First-principles data

r2SCAN+U gives rhombohedral CoZrF6 a shear modulus of 21.1 GPa and a modulus of elasticity of 39 GPa.
PBE predicts that CeNi3In2 [No. 191] has a shear modulus of 24.9 GPa and a modulus of elasticity of 69 GPa.
r2SCAN+U gives BeMnAlO4 [P21/c] a shear modulus of 116 GPa and a modulus of elasticity of 292 GPa.
r2SCAN gives WOsGe [No. 216] a shear modulus of 85 GPa and a modulus of elasticity of 228 GPa.
r2SCAN+U gives Co2Pa2O7 [No. 227] a shear modulus of 49 GPa and a modulus of elasticity of 133 GPa.
r2SCAN gives Li2Hg2S3 [No. 42] a shear modulus of 5 GPa and a modulus of elasticity of 12 GPa.
r2SCAN+rVV10 predicts that GdBe2 [Fd-3m] has a shear modulus of 61 GPa and a modulus of elasticity of 143 GPa.
PBE predicts that Mg3Pd [No. 225] has a shear modulus of 22 GPa and a modulus of elasticity of 60 GPa.
r2SCAN gives Ta2RuPtSn2 [P-4m2] a shear modulus of 75 GPa and a modulus of elasticity of 198 GPa.
r2SCAN+rVV10 predicts that RbNaTi2O5 [No. 8] has a shear modulus of 27 GPa and a modulus of elasticity of 71 GPa.
Experiment gives LiI (NaCl structure, Fm-3m) a Young's modulus of 27.45 GPa (polycrystal, 298 K, Voigt-Reuss-Hill average of single-crystal constants, from single-crystal elastic constants). Experiment gives LiI (rock salt, Fm-3m) a shear modulus of 10.89 GPa (single crystal, 295 K, Hill average of single-crystal constants, ultrasonic pulse). PBE gives LiI [No. 217] a shear modulus of 2.6 GPa and a modulus of elasticity of 7 GPa.
r2SCAN+rVV10 predicts that CsTlF2 [No. 11] has a shear modulus of 11 GPa and a modulus of elasticity of 29 GPa.